DFT results

1. amorphous InGaZnO4 (a-InGaZnO4), O atom (bonded to 1 In, 2 Ga and 1 Zn; 2.58 Å from the defect) at an O vacancy holding one H (charge +1; as H on metal; the missing O was bonded to 2 In and 1 Ga; nearest metals Ga at 1.8 Å, In at 2.2 Å, In at 3.0 Å, Ga at 3.7 Å and Ga at 3.7 Å): r2SCAN (remark: such values missed their lab check; a learned potential made the glass; the sign means little, as η is near 1) C_Q(¹⁷O) -3.79 MHz, electric field gradient asymmetry parameter 0.93